{"compound": "triclinic Dy14In2O23(O2)", "space_group": "P1, #1", "method": "r2SCAN", "modulus of rigidity [GPa]": 63, "E-modulus [GPa]": 166}
{"compound": "orthorhombic CoSn4(010) surface", "space_group": "Ccce, #68", "method": "r2SCAN", "remark": "on (010), next to Sn", "r2SCAN E_act for surface dissociation of H2 (gas-phase initial state) [eV]": 0.93, "DFT-r2SCAN energy of side-by-side H2 dissociation products [eV]": 0.49, "r2SCAN transition-state energy for H2 dissociation [eV]": 0.93}
{"compound": "CoCuZn2Sb2", "space_group": "I-42d", "method": "r2SCAN+rVV10", "net magnetization [μ_B/atom]": 0.00}
{"compound": "Ta3Ni4Si4", "space_group": "Immm", "method": "r2SCAN", "net magnetization [μ_B/atom]": 0.00}
{"compound": "monoclinic GdAg12Cd12Ga11Te36(110) surface", "space_group": "Cm, #8", "method": "r2SCAN+rVV10", "surface energy per unit area [J m⁻²]": 0.45}
{"compound": "cubic Fe2Pd", "space_group": "Fd-3m, #227", "method": "r2SCAN", "modulus of rigidity [GPa]": 86, "E-modulus [GPa]": 222}
{"compound": "AgPaO3", "space_group": "R-3c", "system": "neutral O vacancy, O-rich", "method": "r2SCAN", "energy of formation [eV]": 4.53}
{"compound": "monoclinic Li29Zn2O(CN2)15(NH2)", "space_group": "Cm, #8", "method": "r2SCAN", "modulus of rigidity [GPa]": 16, "E-modulus [GPa]": 42}
{"compound": "orthorhombic AgMg3Pd(PO4)3(010) surface", "space_group": "Imma, #74", "method": "r2SCAN+rVV10", "surface energy per unit area [J m⁻²]": 0.92}
{"compound": "YAl3C3", "space_group": "P-31m", "method": "r2SCAN", "net magnetization [μ_B/atom]": 0.00}
{"compound": "orthorhombic Ni6Ag3Cd2In13(001) surface", "space_group": "Amm2, #38", "method": "the study of adsorption in BEEF-vdW (on RPBE's structures)", "standard deviation of the carbon adsorption energy over the BEEF-vdW ensemble [eV]": 0.26, "BEEF-vdW uncertainty in the adsorption energy of CH3 [eV]": 0.09, "BEEF-vdW ensemble spread of the difference between the C* and CH3* binding energies [eV]": 0.23}
{"compound": "hexagonal zinc monoxide", "space_group": "P6cc, #184", "method": "HSE06", "formation energy from the elements [eV per atom]": -1.44, "measured": "ZnO (P63mc): formation enthalpy = -83.17 kcal/mol (powder, 298 K, inactive, BET 0.5 m2/g)"}
{"compound": "orthorhombic CsTaTeO6", "space_group": "Imma, #74", "method": "r2SCAN", "crystallographic density Dx [g/cm³]": 6.51, "ΔE vs. competing phases [meV per atom]": -85, "cohesive energy per atom [eV per atom]": 5.26}
{"compound": "orthorhombic Na2BiSbO6", "space_group": "Pnn2, #34", "method": "r2SCAN", "volume [Å3/atom]": 13.1}
{"compound": "Ba9BiV5O24", "space_group": "Cm", "method": "r2SCAN", "crystallographic density Dx [g/cm³]": 5.43, "ΔE vs. competing phases [meV per atom]": 23, "cohesive energy per atom [eV per atom]": 5.81}
{"compound": "rhombohedral Bi2In11Se16", "space_group": "R-3m, #166", "method": "r2SCAN+rVV10", "modulus of rigidity [GPa]": 13, "E-modulus [GPa]": 34}
{"compound": "ScNiAl", "space_group": "P-62m", "method": "r2SCAN", "net magnetization [μ_B/atom]": 0.00}
{"compound": "cubic MgGa26N27", "space_group": "F-43m, #216", "method": "r2SCAN", "formation energy from the elements [eV per atom]": -0.62}
{"compound": "cubic NiAl32Sb32", "space_group": "P-43m, #215", "system": "interstitial hydrogen", "method": "the study of a defect (r2SCAN, against HSE06's band edges)", "mid-gap defect formation energy in the most favourable chemical-potential limit [eV]": 0.91}
{"compound": "In8Al4SbAs11", "space_group": "Pm", "method": "r2SCAN+rVV10", "net magnetization [μ_B/atom]": 0.00}
{"compound": "ScTa2C3", "space_group": "R3m", "method": "r2SCAN", "modulus of rigidity [GPa]": 161, "E-modulus [GPa]": 401}
{"compound": "layered perovskite strontium pyroniobate", "space_group": "Cmc2_1, #36", "method": "r2SCAN", "O vacancy formation energy E_vac at the surface [eV]": 5.60}
{"compound": "tetragonal K2Zn13Te14", "space_group": "P4_2/nmc, #137", "method": "r2SCAN+rVV10", "K0 [GPa]": 46}
{"compound": "hexagonal Ti2Re2AlC3", "space_group": "P6_3/mmc, #194", "method": "r2SCAN", "volume [Å3/atom]": 11.3}
{"compound": "monoclinic Ca2BiScO6", "space_group": "P2_1/c, #14", "method": "r2SCAN", "K0 [GPa]": 146}
{"compound": "monoclinic Ba2CaSnTe4", "space_group": "Cm, #8", "method": "HSE06", "net magnetization [μ_B/atom]": 0.00}
{"compound": "monoclinic ZnBe4Se5", "space_group": "P2_1, #4", "method": "DD-r2SCANH with spin-orbit coupling", "minimum direct energy gap less the fundamental gap with the dielectric-dependent hybrid DD-r²SCANH [eV]": 0.35}
{"compound": "monoclinic ordered In0.5GaAl0.5O3", "space_group": "C2/m, #12", "method": "PBEsol", "K0 [GPa]": 142}
{"compound": "TlZnScSe3", "space_group": "R3m", "method": "r2SCAN", "net magnetization [μ_B/atom]": 0.00}
{"compound": "α-aluminium trifluoride", "system": "face: (0 0 1)", "method": "r2SCAN", "area fraction of {001} facets in the Wulff shape [%]": 0.0}
{"compound": "monoclinic Ga4As2O9(10-2) surface", "space_group": "P2/m, #10", "method": "r2SCAN", "remark": "perhaps lowered by a distortion", "surface energy per unit area [J m⁻²]": 1.08}
{"compound": "triclinic Mg5Cd3InSe9", "space_group": "P1, #1", "method": "HSEsol", "calculated fundamental gap including spin–orbit effects [eV]": 0.85, "crystallographic density Dx [g/cm³]": 4.39, "ΔE vs. competing phases [meV per atom]": 66}